DFT results

According to HSE06, CaEuSb (I4/mmm, tetragonal) has a calculated band gap of 0.28 eV.
According to r2SCAN, YZrCu (Cmcm) has an interband ε2 (0.5 eV) of 69, an interband ε2 (0.75 eV) of 46, an interband ε2 (1 eV) of 30, an interband ε2 (1.25 eV) of 27, an interband ε2 (1.5 eV) of 24 and an interband ε2 (2 eV) of 19.
According to r2SCAN+rVV10, C12H14CoLiN10O2 (C2/c, monoclinic) has a nearest neighbours (O–H) of 0.98 Å, a nearest neighbours (N–H) of 1.02 Å, a nearest neighbours (C–H) of 1.07 Å, a nearest neighbours (C–N) of 1.16 Å, a nearest neighbours (Co–C) of 1.87 Å and a nearest neighbours (Li–O) of 1.95 Å.
At the r2SCAN level, TiFeRhPt (I-4m2, tetragonal) shows a formation energy of -0.66 eV per atom.